Calculated properties

Ti₃KCl₆ (space group P3̄1m) by r²SCAN+rVV10 => E_form -1.78 eV per atom